Computed values

Calculations on V3B7 (P6/m) with r²SCAN yield a net magnetic moment μ of 0.00 μB per atom.
With r²SCAN, we obtain for Sr4Dy2NiGa2O11 (C2/m, No. 12) a volumetric mass density of 6.66 g/cm3 and an energy relative to competing phases of 39 meV/atom.
Calculations on tetragonal BaTiO3 (P4mm, No. 99) with r2SCAN+rVV10 yield a calculated Kane energy parameter of the lowest vertical band-to-band transition of 1.68 eV.
Calculations on Lu5Mo2O12 (C2, No. 5) with r2SCAN+U yield a volumetric mass density of 8.74 g/cm3 and an energy relative to competing phases of -1 meV/atom.
With r2SCAN+rVV10, we obtain for the (1 0 0) surface plane of BONH2 (P212121, No. 19) a surface energy σ of 0.19 J m⁻².
With phonons alone in r2SCAN, at 300 K, we obtain for V3B4 (Immm) a r2SCAN electron mean free path at room temperature of 9.8 nm.
With r²SCAN, we obtain for V2SiAs (P-6m2, No. 187) a mean atomic volume of 15.1 Å³ per atom.
Calculations on Zn4H2SCl4 (Cmc21) with HSE yield a net magnetic moment μ of 0.00 μB per atom.
With r²SCAN, we obtain for Y3Sb5O12 (I-43m, No. 217) a mean atomic volume of 15.7 Å³ per atom.
Calculations on Ta5N6 (P63/mcm) with r²SCAN yield a volumetric mass density of 13.53 g/cm3, an energy relative to competing phases of 18 meV/atom, a cohesion energy of 7.54 eV atom⁻¹ and an electronic DOS g(EF) of 0.35 per eV per atom.
With r²SCAN, we obtain for the (3 1 1) surface plane of MgF2 (Pa-3, No. 205) a surface energy σ of 0.86 J m⁻².
With r²SCAN, we obtain for the (112) surface of Sr2LaGaV2O9 (C2) a surface energy σ of 1.05 J m⁻².
Calculations on PtGeS (Pca21, No. 29) with r²SCAN yield an optical dielectric constant calculated with r2SCAN of 15.63.
Calculations on the (3 1 -2) surface plane of Zr4S5 (C2/m, No. 12) with r²SCAN yield a work function φ of 3.48 eV.
Calculations on the (1 2 1) surface plane of BeGaAlO4 (Pnma, No. 62) with r²SCAN yield a surface energy σ of 1.87 J m⁻².
With r²SCAN, we obtain for the (0 1 0) surface plane of Ca3WN3 (Cmcm, No. 63) a surface energy σ of 0.79 J m⁻².